DFT results

With DFT (r2SCAN), we obtain for the Fe3Ni13 (20-21) surface [P-6m2, no. 187] a surface energy of 2.4 J/m².
Calculations on the Ti4Ta2C5 (1 3 1) surface [C2/m, no. 12] with DFT (r2SCAN) yield a surface energy of 2.1 J/m².
With DFT (r2SCAN), we obtain for the (111) surface of Tl2Pt2O7 [Fd-3m] (remark: may be polar) a surface energy of 1.6 J/m².
With r²SCAN+rVV10, we obtain for the (20-1) surface of AgCuAl2Te2Se2 [C2] a surface energy of 0.5 J/m².
With DFT (r2SCAN), we obtain for the BaCdGa4O8 (1 3 0) surface [Imm2, no. 44] a surface energy of 1.3 J/m².
With DFT (r2SCAN), we obtain for the LiNi4Zn8 (1 1 1) surface [I4/mmm, no. 139] (no spin) a surface energy of 1.4 J/m².
Calculations on the BaBi2O4 (1 0 0) surface [C2/m, no. 12] with r²SCAN+rVV10 yield a surface energy of 0.2 J/m².
With r²SCAN+rVV10, we obtain for a (1 0 0) slab of Hf3N4 (hafnium(IV) nitride) [Pnma, no. 62] a surface energy of 2.0 J/m².
Calculations on a (1 0 1) slab of MgSnO3 (magnesium metastannate) [Pnma, no. 62] with DFT (r2SCAN) yield a surface energy of 1.6 J/m².
With DFT (r2SCAN), we obtain for the MnFe5 (0 1 0) surface [Amm2, no. 38] a surface energy of 2.0 J/m².
With DFT (r2SCAN), we obtain for the YPtIn4 (0 1 0) surface [Cmcm, no. 63] a surface energy of 0.9 J/m².
With r²SCAN+rVV10, we obtain for the Mg3TeSe2 (0 1 0) surface [Cmc21, no. 36] a surface energy of 0.5 J/m².
Calculations on the (110) surface of Hf2AlSi [Amm2] with DFT (r2SCAN) yield a surface energy of 1.8 J/m².
With DFT (r2SCAN), we obtain for the antiperovskite Sc3PbB (1 1 0) surface a surface energy of 1.6 J/m².
Calculations on the Sc3Cu (1 1 1) surface [Pnma, no. 62] with DFT (r2SCAN) yield a surface energy of 1.5 J/m².
With DFT (r2SCAN), we obtain for the CoPt3 (1 1 1) surface [Pm-3m, no. 221] a surface energy of 1.7 J/m².
Calculations on the Ag2HgGeTeS3 (1 0 -1) surface [P1, no. 1] with r²SCAN+rVV10 yield a surface energy of 0.4 J/m².
With r²SCAN+rVV10, we obtain for the Cd3BeTe4 (0 0 1) surface [I-42m, no. 121] a surface energy of 0.5 J/m².
Calculations on the BaSc2F8 (1 3 -1) surface [C2/m, no. 12] with DFT (r2SCAN) yield a surface energy of 0.5 J/m².
Calculations on the (021) surface of Lu3BO6 [Cmc21] with DFT (r2SCAN) yield a surface energy of 1.1 J/m².
Calculations on the MnCu8 (1 0 0) surface [I4/mmm, no. 139] with DFT (r2SCAN) yield a surface energy of 1.8 J/m².
With DFT (PBEsol), we obtain for the SrPd6Sn4 (11-20) surface [P-6m2, no. 187] a surface energy of 1.1 J/m².
Calculations on the YZn11Al (1 1 0) surface [Imm2, no. 44] with DFT (r2SCAN) yield a surface energy of 1.0 J/m².
Calculations on the SrGaSn (10-13) surface [P63/mmc, no. 194] with r²SCAN+rVV10 yield a surface energy of 0.8 J/m².